## monoclinic Y$_6$N$_5$ (C2/m)
r²SCAN results
phonon-limited resistivity at 300 K along the best direction in r2SCAN, with any correction for spin-orbit coupling: 23.22 μΩ cm

## tetragonal NiNb$_4$Ge (I422), spin-orbit: if heavy
r²SCAN results
phonon-limited resistivity at 300 K along the best direction in r2SCAN, with any correction for spin-orbit coupling: 76.43 μΩ cm
ratio of the highest to the lowest resistivity by direction in r2SCAN, with any correction for spin-orbit coupling: 1.32
phonon-limited resistivity at 77 K by Ziman's formula in r2SCAN, with any correction for spin-orbit coupling: 13.78 μΩ cm
rise of the phonon-limited resistivity with temperature at 300 K in r2SCAN, with any correction for spin-orbit coupling: 0.363 % per K
Drude lifetime of the electrons at 300 K in r2SCAN, with any correction for spin-orbit coupling: 8.2 fs
plasma energy in r2SCAN, with any correction for spin-orbit coupling: 2.56 eV

## cubic Ru$_4$MgSc$_3$ (Im$\bar{3}$m), spin-orbit: if heavy
r²SCAN results
phonon-limited resistivity at 300 K along the best direction in r2SCAN, with any correction for spin-orbit coupling: 18.57 μΩ cm
ratio of the highest to the lowest resistivity by direction in r2SCAN, with any correction for spin-orbit coupling: 1.00
phonon-limited resistivity at 77 K by Ziman's formula in r2SCAN, with any correction for spin-orbit coupling: 3.17 μΩ cm
rise of the phonon-limited resistivity with temperature at 300 K in r2SCAN, with any correction for spin-orbit coupling: 0.357 % per K
Drude lifetime of the electrons at 300 K in r2SCAN, with any correction for spin-orbit coupling: 6.9 fs
plasma energy in r2SCAN, with any correction for spin-orbit coupling: 6.16 eV

## LiPdAl2 (Fm-3m)
r²SCAN results
phonon-limited resistivity at 300 K along the best direction in r2SCAN, with any correction for spin-orbit coupling: 5.80 μΩ cm

## orthorhombic Ti$_4$BN$_2$ (Cmcm)
r²SCAN results
phonon-limited resistivity at 300 K along the best direction in r2SCAN, with any correction for spin-orbit coupling: 29.02 μΩ cm

## orthorhombic Nb$_3$Sc$_2$Si$_3$ (Amm2)
r²SCAN results
phonon-limited resistivity at 300 K along the best direction in r2SCAN, with any correction for spin-orbit coupling: 42.98 μΩ cm

## orthorhombic AlTi$_8$ (Cmcm), spin-orbit: if heavy
r²SCAN results
phonon-limited resistivity at 300 K along the best direction in r2SCAN, with any correction for spin-orbit coupling: 86.77 μΩ cm
ratio of the highest to the lowest resistivity by direction in r2SCAN, with any correction for spin-orbit coupling: 2.13
phonon-limited resistivity at 77 K by Ziman's formula in r2SCAN, with any correction for spin-orbit coupling: 16.26 μΩ cm
rise of the phonon-limited resistivity with temperature at 300 K in r2SCAN, with any correction for spin-orbit coupling: 0.371 % per K
Drude lifetime of the electrons at 300 K in r2SCAN, with any correction for spin-orbit coupling: 7.8 fs
plasma energy in r2SCAN, with any correction for spin-orbit coupling: 2.31 eV

## tetragonal In$_2$Pd$_4$La (I4/mmm)
r²SCAN results
phonon-limited resistivity at 300 K along the best direction in r2SCAN, with any correction for spin-orbit coupling: 15.03 μΩ cm

## B2 GaRh (Pm$\bar{3}$m)
r²SCAN results
phonon-limited resistivity at 300 K along the best direction in r2SCAN, with any correction for spin-orbit coupling: 12.79 μΩ cm

## orthorhombic TiZr$_2$N (Immm)
r²SCAN results
phonon-limited resistivity at 300 K along the best direction in r2SCAN, with any correction for spin-orbit coupling: 21.87 μΩ cm

## orthorhombic RuB$_2$
r²SCAN results
phonon-limited resistivity at 300 K along the best direction in r2SCAN, with any correction for spin-orbit coupling: 23.01 μΩ cm

## NaTl-type CdLi (Fd$\bar{3}$m)
r²SCAN results
phonon-limited resistivity at 300 K along the best direction in r2SCAN, with any correction for spin-orbit coupling: 8.28 μΩ cm

## triclinic Cu$_2$Pd$_3$Li$_4$ (P$\bar{1}$)
r²SCAN results
phonon-limited resistivity at 300 K along the best direction in r2SCAN, with any correction for spin-orbit coupling: 6.55 μΩ cm

## orthorhombic Ti$_4$ScN$_5$ (Immm)
r²SCAN results
phonon-limited resistivity at 300 K along the best direction in r2SCAN, with any correction for spin-orbit coupling: 21.67 μΩ cm

## tetragonal Al$_5$NbTi$_2$ (I4/mmm)
r²SCAN results
phonon-limited resistivity at 300 K along the best direction in r2SCAN, with any correction for spin-orbit coupling: 29.57 μΩ cm

## cubic In$_5$CdO$_8$ (F$\bar{4}$3m)
r²SCAN results
phonon-limited resistivity at 300 K along the best direction in r2SCAN, with any correction for spin-orbit coupling: 47.47 μΩ cm